DFT results

When In4GeSb2Te [I-42m] is calculated with r²SCAN+rVV10, the mean vibrational wavenumber of the In sublattice is 111 cm⁻¹, the mean vibrational wavenumber of the Ge sublattice is 172 cm⁻¹, the mean vibrational wavenumber of the Sb sublattice is 122 cm⁻¹ and the mean vibrational wavenumber of the Te sublattice is 101 cm⁻¹.
We ran DFT (r2SCAN) on antiperovskite Ca3BiN [Pm-3m] and found that its total (electronic + ionic) dielectric constant is 24.1.